Calculated properties

Formula, Case, Theory, Remark, Energy of reaction to the separated products at the best site found [eV]
otherwise H-terminated Si(001)-(2×1), "reaction SnH3* + H* → SnH2* + H2(g) (elimination from an adsorbed fragment; the group's H leaves with the other site's H) at the two atoms of one dimer (Si-SnH3 and Si-H), cell area 2.36 nm²", RPBE//r2SCAN+rVV10, not checked against measurements, 0.90